Simulation summary

| Compound | Symmetry | Case | Functional | Remark | Result |
|---|---|---|---|---|---|
| (0001) face of beta-Si3N4 bearing 6.0 chlorine atoms and 6.0 NH groups per square nanometer | - | etch step (*N)SiCl3 + HCl(g) → *NH + SiCl4(g) (HCl breaking the last Si-N back bond; once the site has reacted with 2 HCl), in-plane cell area of 1.50 nm² | r²SCAN+rVV10 | this method missed its lab check on barriers; includes the strain of a crowded layer | activation barrier relative to the adsorbed reactants 1.30 eV; TS energy relative to isolated reactants 1.13 eV; reverse activation energy relative to the adsorbed products 2.65 eV; overall E_a (max. rise from any state to a later one, incl. desorption) 1.30 eV |
| amorphous In-Ga-Zn-O (In:Ga:Zn = 4:1:1) | - | Zn atom (bonded to 4 O and 1 H; to 4 O without the defect; 1.96 Å from the defect) at interstitial H (charge -1; as H on metal; nearest metals In at 1.8 Å, Zn at 2.0 Å, In at 2.6 Å, Ga at 3.0 Å and Ga at 3.2 Å) | HSE06 on r²SCAN geometries | such values missed their lab check; a learned potential made the glass; usually not the lowest form at this charge | electric quadrupole interaction constant C_Q(⁶⁷Zn) 22.5 MHz |
| Co(CO)4 adsorbed on Al/Co-terminated CoAl(110) precovered with 4.4 CO per nm² | - | 0.91 nm² cell | optB88-vdW//rev-vdW-DF2 | the same calculation in rev-vdW-DF2 missed its lab check on clean surfaces; an adsorbed state may be short-lived; it may split as it lands | energy of adsorption (negative = exothermic) -3.46 eV; change in E_ads with respect to the pristine surface (positive = less strongly bound) 0.31 eV |
| loss of CO from Cr(CO)5(NH3) to give Cr(CO)4(NH3) in the gas phase | - | - | r²SCAN-D4//ωB97X-D3(BJ) | not checked against measurements | energy required to break the bond at T = 0 K 1.72 eV |
| hydroxylated m-ZrO2(-111) at a bridging OH coverage of 4.5 nm⁻² | - | C atom (bonded to 2 H and 2 C; one of 2 alike) of intact adsorbed tricarbonyl(1,3-cyclohexadiene)ruthenium, adsorbate coverage of 0.75 per nm² | r²SCAN on r²SCAN+rVV10 geometries | - | Bader atomic charge q(C) in the electronic ground state 0.06 e; Bader charge on C in the core-hole state, including the charge of the hole -1.06 e; Bader electrons gained by the adsorbate upon core-hole creation (overestimates the charge transfer) 0.07 |
| 1L-MoSe2 on polar 1L-In2S3 (α-In2Se3 type) | - | 2×2 on √3×√3R30° cells, polar layer strained, change on switching the dipole from away from MoSe2 to toward it | optB86b-vdW | not checked against measurements; rough, as the gap is nearly or fully closed; sensitive to the choice of valence shells | ΔE per unit area 1.03 meV/Å² |
| non-crystalline Ga-Zn oxide of metal composition Ga:Zn = 2:1 | - | Zn atom (bonded to 4 O; 3.07 Å from the defect) at interstitial H (charge -1; as a hydroxyl; nearest metals Ga at 2.4 Å, Zn at 2.5 Å, Zn at 3.1 Å, Ga at 3.1 Å and Zn at 3.2 Å) | HSE06 on r²SCAN geometries | such values missed their lab check; a learned potential made the glass; it may ionize in a larger cell; metals trap two of the electrons; the sign means little, as η is near 1 | electric quadrupole interaction constant C_Q(⁶⁷Zn) 24.1 MHz |
| GaAl3P4 | P-43m | Ag on Ga's site, an ordered alloy | r2SCAN | this charge state isn't settled | silver Bader net charge at a total defect charge of +1 0.22 e; silver Bader net charge at a total defect charge of 0 0.19 e |
| regular Si-N bond near the Si4O5N2/Si(001) interface | - | 0.9 Å into the Si from interface 1, total charge 0, reaction: Si-N + H2 → Si-H + H-N | HISS | one path at one site in one model; not checked against measurements | forward energy barrier 1.64 eV; barrier height for the reverse reaction 2.52 eV; energy change of the reaction (products minus reactants) -0.87 eV |
| the reaction RuCp2* → Ru(cyclo[CCHCHCHCH])(Cp)* + H* on Ru(0001) precovered with 3.8 CO per nm² | - | 1.59 nm² cell | rev-vdW-DF2 | - | d(C–H) at the transition state for the bond being cleaved 1.53 Å; ν‡ (magnitude of the imaginary frequency, fixed slab) 746 cm-1; q_ads(TS), net Bader charge 0.04 e; change in forward activation energy on including zero-point energy -0.15 eV |
| β-gallium sesquioxide | - | substitutional Ca impurity at the Ga site adjacent to a substitutional F impurity at the O site (CaGa–FO), charge +1, spin 1/2, on the O site with 3 Ga at a mean 1.91 Å and the Ga site with 6 O at a mean 2.00 Å, about C1 symmetry, nucleus: Ga with 4 O at 1.80 to 1.90 Å, 1.9 Å from the atom with the most spin | DD-PBE0 on HSE06 geometries | the isotropic part lacks core polarization | ⁶⁹Ga isotropic hyperfine coupling -73.2 MHz; ⁶⁹Ga anisotropic hyperfine parameter b (A∥ = a + 2b) 2.04 MHz |
| clean (110) surface of molybdenum | - | N atom (bonded to 2 C and Hf, and to Mo of the surface; one of 3 alike) of intact adsorbed Hf(NEtMe)4, adsorbate coverage of 0.65 per nm² | PBEsol ΔSCF on r²SCAN+rVV10 geometries | its lab check passed, but had no case like this | N 1s core-level binding energy relative to E_F (calibrated against one experimental peak) 398.81 eV |
| SiO2(101) (α-cristobalite, 4.9 single silanols/nm²) | - | reaction O-H* + BF3 → O-BF2* + HF (first ligand exchange), simulation cell of area 1.63 nm² | HSE06-D3(BJ)//r²SCAN+rVV10 with a ωB97M-V cluster correction | r2SCAN+rVV10 missed its lab check on barriers | energy barrier relative to the adsorbed reactants 0.71 eV; TS energy relative to isolated reactants 0.03 eV; reverse activation energy relative to the adsorbed products 0.62 eV; overall E_a (max. rise from any state to a later state, incl. desorption) 0.71 eV |
| otherwise hydrogen-covered silicon (110) face | - | band of the bend of SiH bonded to three Si (4 modes per cell) beside the reacting site before the step PH3(g) → PH2* + H* (at two bonded surface atoms (bare Si and bare Si)), simulation cell of 1.3 nm² | PBEsol | not checked against measurements; rough, from few k-points | IR band intensity per simulation cell (sum over both field directions parallel to the surface) 1100 km/mol |
| 2H-aluminium nitride | - | substitutional Zn impurity at the Al site adjacent to a N vacancy defect (ZnAl–VN), total spin moment of 1 μB in the +1 charge state and 0 μB in the 0 charge state | DD-r²SCAN | such values missed their lab check | E_em^vert (e⁻ capture, initial q = +1) 3.37 eV; vertical photoionization energy for electron emission from charge state 0 5.70 eV; vertical emission energy for radiative hole capture at charge state 0 0.95 eV; vertical excitation energy from the VBM to the defect level, initial charge state +1 3.27 eV |
| wurtzite-type GaN with beryllium substituted on 12.5% and titanium on 12.5% of the cation sites | - | zero stress, one Ga36Be6Ti6N48 SQS supercell, coherent switching path through the planar layered-hexagonal structure | r²SCAN+rVV10 | - | volume per cation at the transition state 21.54 Å³; c/a ratio at the transition state 1.432; theoretical band gap E_g (at the transition state) 1.53 eV |